formula; space group; case; method; result
MgHfAs2; -; (11-20) film, film thickness ~8 Å, plane indexed on the ordered lattice; GGA-PBEsol; "lattice constant a 6.610 Å; lattice constant b 6.829 Å; mean distance to the nearest neighbour 2.599 Å; height between the outermost atoms 6.261 Å"
In4Ga2TeSe5; P3m1; Si_Ga (next to 1 In and 3 Se), on 1 of 6 sublattice sites; r2SCAN+D3(BJ); "lattice constant a 4.002 Å; lattice constant c 25.00 Å; mean distance from the doped site to its 4 nearest neighbours 2.416 Å; change in volume per atom 0.309 %"
BiNiF6; R-3; As_Bi, on 1 of 4 sublattice sites; r²SCAN; "lattice constant a 5.236 Å; lattice constant c 14.35 Å; mean distance from the doped site to its 6 nearest neighbours 1.749 Å; change in volume per atom -1.985 %"
Zr3NiCu2Al3; P-62m; -; r²SCAN; "lattice constant a 6.522 Å; lattice constant c 3.973 Å; density 6.132 g/cm³; mean distance to the nearest neighbour 2.571 Å; shortest distance between two atoms 2.521 Å"
LaPd2Al3; P6/mmm; Ni_Pd, on 1 of 12 sublattice sites; r²SCAN; "lattice constant a 5.487 Å; lattice constant c 4.238 Å; mean distance from the doped site to its 6 nearest neighbours 2.595 Å; change in volume per atom -0.727 %"
SnO2; P1; N_O (site 6 of 8), 6.25% N-doped; GGA-PBEsol; "lattice constant a 5.741 Å; lattice constant b 8.449 Å; lattice constant c 8.222 Å; mean distance from the doped site to its 2 nearest neighbours 2.079 Å; change in volume per atom 0.400 %"
MgAl2O4; Cmcm; Ag substituting for Mg, 1 in 10; HSE; "lattice constant a 2.781 Å; lattice constant b 9.187 Å; lattice constant c 9.406 Å; mean distance from the doped site to its 6 nearest neighbours 2.241 Å; change in volume per atom 1.133 %"
Mg2VO4; Fd-3m; P substituting for O, 1 in 16; GGA-PBEsol; "lattice constant a 8.459 Å; mean distance from the doped site to its nearest neighbour 2.032 Å; change in volume per atom 4.738 %"